First-principles data

| crystal | symmetry | case | functional | remark | result |
|---|---|---|---|---|---|
| magnesium silver titanium sulfide MgAg₂TiS₄ | I4̄ | (100) face, 8.5 Å thin film | HSE06 | - | ionization energy 6.49 eV |
| rubidium silver tantalum sulfide Rb₂AgTaS₄ | Fddd | - | r2SCAN | - | theoretical band gap 2.85 eV |
| In₇P₂Sb₅ | Cm | neutral vacant P site (Va_P) (site 1 of 2), cell size N_atoms = 42 | r2SCAN | - | mean outward shift of the defect site's first shell of neighbours -0.065 Å; largest shift of a host atom 0.766 Å |
| lead tin selenide Pb₃Sn₂Se₅ | - | (010)-oriented slab, ~9 Å thick ({100} of the parent cubic lattice), outermost Sn replaced by Ge | PBEsol | - | mean distance to the nearest neighbour 2.875 Å; height between the outermost atoms 5.990 Å; distance from a replaced site to the nearest atom of the rest of the film 2.689 Å |
| CrNi4 | I4/m | (001) surface, 5.2 Å film | LDA | - | work function 4.74 eV |
| intermetallic SrIn₂Bi(100) surface | Pmmn | 7.3 Å thin film | PET-OMAD-S (machine-learned potential) | - | surface energy 0.39 J/m2 |
| barium bismuth oxide BaBi₂O₆ | Fddd | (010) face, 8.1 Å thin film | r2SCAN | - | electron affinity 4.95 eV |
| Sc₄AsTe₃Se | Cm | - | PET-OMAD-S (machine-learned potential) | - | shear modulus (Hill average) 38.70 GPa; Young's modulus (Hill average) 94.62 GPa; highest zone-centre vibration of the computed cell 250.9 cm⁻¹; energy of mixing from Sc4AsSe4 and Sc4AsTe4 in the I4/m structure 16.94 meV/atom; Poisson's ratio (Hill average) 0.222; longitudinal speed of sound in a polycrystal 4.496 km/s |
| intermetallic Ba₂ZnIn | I4/mmm | - | r2SCAN | - | density of states within about 0.4 eV of the Fermi level 0.740 states/eV per atom; shear modulus (Hill average) 14.89 GPa; Young's modulus (Hill average) 36.96 GPa; elastic constant C11 46.73 GPa; elastic constant C12 7.73 GPa; elastic constant C13 16.94 GPa |
| neodymium telluride NdTe₂ | P4/nmm | - | HSE06 | - | net magnetic moment 1.04 μB/atom |
| intermetallic Ni₃Ag₅ | Cmmm | - | EAM (force field) | - | bulk modulus 121 GPa |
| Zn₄SSe₂Te | R3m | - | rev-vdW-DF2 | doubtful: it includes the strain energy of another functional's geometry | formation energy -0.62 eV/atom |